First-principles data

dissociation of Ta(NH3)Cl3* into Ta(NH3)Cl2* and Cl* on N-terminated ε-TaN(10-11) by harmonic transition-state theory on optB88-vdW//rev-vdW-DF2 (remark: the same calculation in rev-vdW-DF2 missed its lab check on barriers) → log10 of the forward rate constant in s⁻¹ at 200 °C 9.9, log10 of the forward rate constant in s⁻¹ at 300 °C 10.3, log10 of the forward rate constant in s⁻¹ at 400 °C 10.6, log10 kb (s⁻¹ per site, unit coverages) at 300 °C 5.9
the reaction H2O* → OH* + H* on Ru(10-11) by harmonic transition-state theory on rev-vdW-DF2 (remark: this method missed its lab check on barriers) → log10 of the forward rate constant in s⁻¹ at 200 °C 7.2, log10 of the forward rate constant in s⁻¹ at 300 °C 8.0, log10 of the forward rate constant in s⁻¹ at 400 °C 8.6, log10 kb (s⁻¹ per site, unit coverages) at 300 °C 1.2, log10 of the reactive uptake coefficient per gas-surface collision at T = 300 °C -1.6
the reaction SiI2N(CH3)2* → SiIN(CH3)2* + I* on Si-terminated tetragonal WSi2(112) by harmonic transition-state theory on r²SCAN+rVV10//rev-vdW-DF2 (remark: the same calculation in rev-vdW-DF2 missed its lab check on barriers) → log10 of the forward rate constant in s⁻¹ at 200 °C 11.8, log10 of the forward rate constant in s⁻¹ at 300 °C 11.9, log10 of the forward rate constant in s⁻¹ at 400 °C 12.0, log10 kb (s⁻¹ per site, unit coverages) at 300 °C 9.0
reaction Rh(EtCp)* + O* → Rh* + cyclo[C(CH2CH3)(O)CHCHCHCH]* on Rh(111) by harmonic transition-state theory on optB88-vdW//rev-vdW-DF2 (remark: the same calculation in rev-vdW-DF2 missed its lab check on barriers; the saddle is only one stage's, and another may be higher; a much lower path may exist; DFT didn't follow the whole path) → lg(kf/s⁻¹) at 200 °C, site-normalised, unit coverages -6.9, lg(kf/s⁻¹) at 300 °C, site-normalised, unit coverages -3.6, lg(kf/s⁻¹) at 400 °C, site-normalised, unit coverages -1.3, log10 kb (s⁻¹ per site, unit coverages) at 300 °C 8.2
N2H4* → NH2NH* + H* on Mo(110) already carrying 7.1 × 10¹⁴ F adatoms/cm², slab cell with a surface area of 1.12 nm² by harmonic transition-state theory on RPBE//rev-vdW-DF2 (remark: the layer rearranges into a higher form than its reference, and a lower one may exist) → log10 of the forward rate constant in s⁻¹ at 200 °C 4.3, log10 of the forward rate constant in s⁻¹ at 300 °C 5.9, log10 of the forward rate constant in s⁻¹ at 400 °C 7.0, log10 kb (s⁻¹ per site, unit coverages) at 300 °C 0.3
CH3NC* → CH2NC* + H* on Al/Rh-terminated RhAl(110) by harmonic transition-state theory on RPBE//rev-vdW-DF2 (remark: the barrier may be too low, as DFT didn't follow the whole path) → log10 of the forward rate constant in s⁻¹ at 200 °C -3.9, log10 of the forward rate constant in s⁻¹ at 300 °C -1.1, log10 of the forward rate constant in s⁻¹ at 400 °C 0.8, log10 kb (s⁻¹ per site, unit coverages) at 300 °C 8.8
the reaction Ru(CO)2* → Ru(CO)* + CO* on Ru/Si-terminated CsCl-type RuSi(110) by harmonic transition-state theory on rev-vdW-DF2 (remark: this method missed its lab check on barriers) → log10 of the forward rate constant in s⁻¹ at 200 °C 5.6, log10 of the forward rate constant in s⁻¹ at 300 °C 6.9, log10 of the forward rate constant in s⁻¹ at 400 °C 7.8, log10 kb (s⁻¹ per site, unit coverages) at 300 °C 10.3
the reaction SiCl2OC(CH3)(CHC(CH3)(O))* → SiClOC(CH3)(CHC(CH3)(O))* + Cl* on Si-terminated IrSi(011) (axes b < a < c) by harmonic transition-state theory on optB88-vdW//rev-vdW-DF2 (remark: the same calculation in rev-vdW-DF2 missed its lab check on barriers) → log10 of the forward rate constant in s⁻¹ at 200 °C 11.0, log10 of the forward rate constant in s⁻¹ at 300 °C 11.3, log10 of the forward rate constant in s⁻¹ at 400 °C 11.5, log10 kb (s⁻¹ per site, unit coverages) at 300 °C 2.7
SiCl2CH2CHCH2_ads → SiClCH2CHCH2_ads + Cl_ads on silicon-terminated CoSi2(111) by harmonic transition-state theory on RPBE//rev-vdW-DF2 → log10 of the forward rate constant in s⁻¹ at 200 °C 8.3, log10 of the forward rate constant in s⁻¹ at 300 °C 9.1, log10 of the forward rate constant in s⁻¹ at 400 °C 9.6, log10 kb (s⁻¹ per site, unit coverages) at 300 °C 10.6
CH2C(C)CHCHC* → CHCHC* + CH2CC* step on the ScSi(010) slab with Sc and Si in its terminating layer (bulk axis order c < a < b) by harmonic transition-state theory on optB88-vdW//rev-vdW-DF2 (remark: the same calculation in rev-vdW-DF2 missed its lab check on barriers) → log10 of the forward rate constant in s⁻¹ at 200 °C 0.2, log10 of the forward rate constant in s⁻¹ at 300 °C 2.5, log10 of the forward rate constant in s⁻¹ at 400 °C 4.1, log10 kb (s⁻¹ per site, unit coverages) at 300 °C 2.8
Al(CH3)2ClF + RuF4 → Ru(CH3)F4 + Al(CH3)ClF reaction with all species adsorbed on Al-terminated RuAl(100) by harmonic transition-state theory on RPBE//rev-vdW-DF2 (remark: the barrier may be too low, as DFT didn't follow the whole path) → lg(kf/s⁻¹) at 200 °C, site-normalised, unit coverages -3.8, lg(kf/s⁻¹) at 300 °C, site-normalised, unit coverages -1.3, lg(kf/s⁻¹) at 400 °C, site-normalised, unit coverages 0.6, log10 kb (s⁻¹ per site, unit coverages) at 300 °C 2.6
reaction Ir(C2H4)2(Cp)* + O* → Ir(C2H4)2* + cyclo[CH(O)CHCHCHCH]* on Ir(111) by harmonic transition-state theory on rev-vdW-DF2 (remark: this method missed its lab check on barriers; only an estimate, as no saddle converged) → lg(kf/s⁻¹) at 200 °C, site-normalised, unit coverages 10.2, lg(kf/s⁻¹) at 300 °C, site-normalised, unit coverages 10.6, lg(kf/s⁻¹) at 400 °C, site-normalised, unit coverages 10.8, log10 kb (s⁻¹ per site, unit coverages) at 300 °C -9.5
step in which adsorbed IrF6 and adsorbed AlCl3 react to give adsorbed IrF5 and adsorbed AlCl3F on Al/Ir-terminated IrAl(110) by harmonic transition-state theory on rev-vdW-DF2 (remark: this method missed its lab check on barriers; the surface itself rearranges; only an estimate, as no saddle converged) → lg(kf/s⁻¹) at 200 °C, site-normalised, unit coverages 6.3, lg(kf/s⁻¹) at 300 °C, site-normalised, unit coverages 7.3, lg(kf/s⁻¹) at 400 °C, site-normalised, unit coverages 8.0
H atom transfer from adsorbed CH3N to the Al-terminated θ-CuAl2(001) surface, leaving CH2N* by harmonic transition-state theory on optB88-vdW//rev-vdW-DF2 (remark: the same calculation in rev-vdW-DF2 missed its lab check on barriers) → log10 of the forward rate constant in s⁻¹ at 200 °C 0.0, log10 of the forward rate constant in s⁻¹ at 300 °C 2.3, log10 of the forward rate constant in s⁻¹ at 400 °C 3.8, log10 kb (s⁻¹ per site, unit coverages) at 300 °C 7.7
SiH3Br_ads → SiH2Br_ads + H_ads on silicon-terminated Mo3Si(110) by harmonic transition-state theory on rev-vdW-DF2 (remark: this method missed its lab check on barriers; it probably has a faster way to split) → log10 of the forward rate constant in s⁻¹ at 200 °C 10.9, log10 of the forward rate constant in s⁻¹ at 300 °C 11.3, log10 of the forward rate constant in s⁻¹ at 400 °C 11.7, log10 of the reactive uptake coefficient per gas-surface collision at T = 300 °C 0.0
reaction Mo((CH3)3CN)2(CH3NCH2)(N(CH3)2)* → Mo((CH3)3CN)2(N(CH3)2)* + CH3NCH2* on Si-terminated tetragonal MoSi2(112) by harmonic transition-state theory on optB88-vdW//rev-vdW-DF2 (remark: the same calculation in rev-vdW-DF2 missed its lab check on barriers) → log10 of the forward rate constant in s⁻¹ at 200 °C 10.1, log10 of the forward rate constant in s⁻¹ at 300 °C 10.6, log10 of the forward rate constant in s⁻¹ at 400 °C 11.0, log10 kb (s⁻¹ per site, unit coverages) at 300 °C 0.5
SiH3Cl_ads → SiH3_ads + Cl_ads on silicon-terminated NbSi2(10-12) by harmonic transition-state theory on RPBE//rev-vdW-DF2 → log10 of the forward rate constant in s⁻¹ at 200 °C 10.0, log10 of the forward rate constant in s⁻¹ at 300 °C 10.4, log10 of the forward rate constant in s⁻¹ at 400 °C 10.7, log10 kb (s⁻¹ per site, unit coverages) at 300 °C 6.0, log10 of the reactive uptake coefficient per gas-surface collision at T = 300 °C -4.5
reaction Al(CH3CH(CH2)CH3)2(CH2CHCH2)* → Al(CH3CH(CH2)CH3)2* + CH2CHCH2* on Al/Ni-terminated NiAl(110) by harmonic transition-state theory on optB88-vdW//rev-vdW-DF2 (remark: the same calculation in rev-vdW-DF2 missed its lab check on barriers) → log10 of the forward rate constant in s⁻¹ at 200 °C 11.4, log10 of the forward rate constant in s⁻¹ at 300 °C 11.5, log10 of the forward rate constant in s⁻¹ at 400 °C 11.7, log10 kb (s⁻¹ per site, unit coverages) at 300 °C 7.2, log10 of the reactive uptake coefficient per gas-surface collision at T = 300 °C 0.0
reaction Ti(N(CH3)2)* + H* → Ti* + HN(CH3)2* on Si/Ti-terminated C54-TiSi2(131) (axes a < b < c) by harmonic transition-state theory on optB88-vdW//rev-vdW-DF2 (remark: the same calculation in rev-vdW-DF2 missed its lab check on barriers) → lg(kf/s⁻¹) at 200 °C, site-normalised, unit coverages -1.3, lg(kf/s⁻¹) at 300 °C, site-normalised, unit coverages 1.2, lg(kf/s⁻¹) at 400 °C, site-normalised, unit coverages 2.9, log10 kb (s⁻¹ per site, unit coverages) at 300 °C 6.0
decomposition of surface-bound N2 to 2 surface-bound nitrogen atoms on the Co(0001) facet by harmonic transition-state theory on rev-vdW-DF2 (remark: this method missed its lab check on barriers) → log10 of the forward rate constant in s⁻¹ at 200 °C -4.6, log10 of the forward rate constant in s⁻¹ at 300 °C -1.7, log10 of the forward rate constant in s⁻¹ at 400 °C 0.3, log10 kb (s⁻¹ per site, unit coverages) at 300 °C -5.5, log10 of the reactive uptake coefficient per gas-surface collision at T = 300 °C -12.3
Cl-transfer step from adsorbed BCl2 to the Cu(111) surface, BCl2* → BCl* + Cl* by harmonic transition-state theory on RPBE//rev-vdW-DF2 → log10 of the forward rate constant in s⁻¹ at 200 °C 9.4, log10 of the forward rate constant in s⁻¹ at 300 °C 10.0, log10 of the forward rate constant in s⁻¹ at 400 °C 10.4, log10 kb (s⁻¹ per site, unit coverages) at 300 °C 7.1